Computed values

rVV10 gives an atomically thin sheet of Hf3TaSe8 (P2/m) (1 layer) a density of electronic states g(E) within roughly 0.2 eV on either side of the Fermi level of 0.318 states/eV per atom.